Simulation summary

Q: What does DD-r2SCAN give for the (Al_{La} + H_{i}) complex in A-type lanthanum sesquioxide (minimum-energy configuration at every charge state) (remark: not checked against measurements)?
A: The lowest principal value of the elastic dipole tensor for q = -1, E_F = E_VBM (positive = expansive) is -8.0 eV, the elastic dipole tensor, middle principal component, q = -1, E_F at VBM, positive if the defect expands the lattice is -5.8 eV and the maximum eigenvalue of the elastic dipole tensor P_ij for q = -1 and E_F = E_VBM (positive = expansive) is 1.5 eV.

Task: estimate the DD-r2SCAN result for the (Mg_{Hf} + H_{i}) complex in hafnium zirconate (HfZrO4) (Pc, No. 7) (atomically ordered alloy, global-minimum geometry for each charge state q) (remark: not checked against measurements).
Answer: lowest principal value of the elastic dipole tensor for q = -1, E_F = E_VBM (positive = expansive) 0.0 eV, elastic dipole tensor, middle principal component, q = -1, E_F at VBM, positive if the defect expands the lattice 2.5 eV and maximum eigenvalue of the elastic dipole tensor P_ij for q = -1 and E_F = E_VBM (positive = expansive) 5.4 eV

Task: estimate the HSEsol result for Ga on Sn's site in rutile SnO2 (P42/mnm) (in its lowest form at each charge) (remark: the supercell may bias an open shell's anisotropy; not checked against measurements).
Answer: lowest principal value of the elastic dipole tensor for q = +1, E_F = E_VBM (positive = expansive) -11.9 eV, elastic dipole tensor, middle principal component, q = +1, E_F at VBM, positive if the defect expands the lattice -4.3 eV and maximum eigenvalue of the elastic dipole tensor P_ij for q = +1 and E_F = E_VBM (positive = expansive) 6.9 eV

Task: estimate the DD-r2SCAN result for the (Al_{Si} + H_{i}) complex in 4H-carborundum (P6_3mc, No. 186) (minimum-energy configuration at every charge state) (remark: not checked against measurements).
Answer: algebraically smallest eigenvalue of P_ij, the elastic dipole tensor, in the 0 charge state (positive if the crystal expands) 6.1 eV, middle principal value of the elastic dipole tensor P_ij at q = 0 (positive = expands the crystal) 9.7 eV and highest principal component of the elastic dipole tensor, P_max (charge state 0, positive for expansion of the host) 12.6 eV